r²SCAN gives La2AgC in Cmcm, orthorhombic a mean Bader charge (La) of 1.42 e, a mean Bader charge (Ag) of -0.89 e and a mean Bader charge (C) of -1.95 e.
r2SCAN+rVV10 gives BeSO4·4H2O in I-4c2, tetragonal a mean Bader charge (Be) of 1.77 e, a mean Bader charge (H) of 0.67 e, a mean Bader charge (S) of 4.08 e and a mean Bader charge (O) of -1.40 e.